{"compound": "VInO3", "space_group": "P63/mmc", "method": "v2-sregTM", "net magnetic moment μ [μB per atom]": 0.40}
{"compound": "CoIrCuZn", "space_group": "F-43m", "method": "DFT-r2SCAN", "net magnetic moment μ [μB per atom]": 0.63}
{"compound": "Fe5PtNi6", "space_group": "Immm", "method": "LDA (VWN)", "net magnetic moment μ [μB per atom]": 1.42}
{"compound": "TiCr2S6", "space_group": "C2/m", "system": "-1.5% axial strain in the [010] direction", "method": "TASK", "net magnetic moment μ [μB per atom]": 0.47}
{"compound": "YCoF6", "space_group": "R-3", "method": "DFT-HSE06", "net magnetic moment μ [μB per atom]": 0.50}
{"compound": "Pu3Pb", "space_group": "P4mm", "method": "rMS-RPBEl", "net magnetic moment μ [μB per atom]": 0.00}
{"compound": "Ag2Cu2O3", "space_group": "I41/amd", "system": "at 9 gigapascals", "method": "DFT-r2SCAN", "remark": "doubtful", "net magnetic moment μ [μB per atom]": 0.28}
{"compound": "Ni9ZnIn2", "space_group": "P4/mmm", "method": "DFT-r2SCAN", "net magnetic moment μ [μB per atom]": 0.27}
{"compound": "MnAu3Ga", "space_group": "P21/m", "system": "AFM stacking of FM (010) layers", "method": "DFT-r2SCAN", "net magnetic moment μ [μB per atom]": 0.00}
{"compound": "MnGe2O5", "space_group": "P-1", "system": "in the unit cell of HgGe2O5", "method": "vdW-DF2", "net magnetic moment μ [μB per atom]": 0.62}
{"compound": "LuCr4Cu3O12", "space_group": "Im-3", "method": "DFT-HSE06", "remark": "doubtful", "net magnetic moment μ [μB per atom]": 0.30}
{"compound": "FePdB2", "space_group": "Imma", "system": "AFM stacking of FM (100) layers", "method": "DFT-r2SCAN", "net magnetic moment μ [μB per atom]": 0.00}
{"compound": "TbTe", "space_group": "Fm-3m", "system": "-1% biaxial strain in the (110) plane", "method": "DFT-PBEsol", "remark": "doubtful: the cells may be in different spin or electronic states, so their differences needn't come from the stated change", "net magnetic moment μ [μB per atom]": 2.80}
{"compound": "La2Rh4NiAs3", "space_group": "P-4m2", "method": "DFT-PBEsol", "net magnetic moment μ [μB per atom]": 0.05}
{"compound": "CoPd5", "space_group": "R32", "system": "at 12 gigapascals", "method": "DFT (LDA)", "net magnetic moment μ [μB per atom]": 0.61}
{"compound": "Fe3Co4Ga2", "space_group": "P-3m1", "method": "DFT-HSE06", "net magnetic moment μ [μB per atom]": 1.74}
{"compound": "FeIr2Co", "space_group": "Pmmn", "system": "+1% biaxial strain parallel to (001)", "method": "MS-B86bl", "net magnetic moment μ [μB per atom]": 0.86}
{"compound": "Mn2GeI6", "space_group": "C2/m", "method": "HISS", "net magnetic moment μ [μB per atom]": 1.11}
{"compound": "PtNi8", "space_group": "I4/mmm", "system": "ferromagnetic configuration", "method": "DFT-HSE06", "net magnetic moment μ [μB per atom]": 0.81}
{"compound": "Mn5Ir4", "space_group": "I4/mmm", "system": "at 3 gigapascals", "method": "v2-sregTM", "remark": "not the ground state; doubtful", "net magnetic moment μ [μB per atom]": 0.87}
{"compound": "CrRuPd6", "space_group": "P4/mmm", "method": "DFT-HSE06", "remark": "doubtful", "net magnetic moment μ [μB per atom]": 0.98}
{"compound": "WFe3Ni4", "space_group": "I4/mmm", "system": "at 4 gigapascals", "method": "DFT-PBEsol", "net magnetic moment μ [μB per atom]": 0.85}
{"compound": "Fe2Pd3Ni3", "space_group": "Pm", "system": "+1.5% biaxial strain parallel to (001)", "method": "AM05", "net magnetic moment μ [μB per atom]": 1.05}
{"compound": "SrCoInO6", "space_group": "P-31c", "method": "DFT-HSE06", "net magnetic moment μ [μB per atom]": 0.44}